{"compound": "amorphous InGaZnO4 (a-InGaZnO4)", "system": "Zn atom (bonded to 6 O; 3.34 Å from the defect) at an O vacancy (charge +2; the missing O was bonded to 2 In and 2 Ga; nearest metals Ga at 2.2 Å, In at 2.3 Å, Ga at 2.3 Å, In at 2.7 Å and Zn at 3.0 Å)", "method": "DFT-r2SCAN", "remark": "not checked against measurements; a learned potential made the glass; includes a lasting rearrangement of the glass; without the cell's charged background, about 0.2 eV higher per unit of positive charge; with the core hole its sign may differ", "Zn 1s binding energy shift in the initial-state approximation, relative to the Zn mean in the pristine film [eV]": -0.77, "Zn 1s binding energy shift without final-state effects, relative to the same atom in the absence of the defect [eV]": -0.29}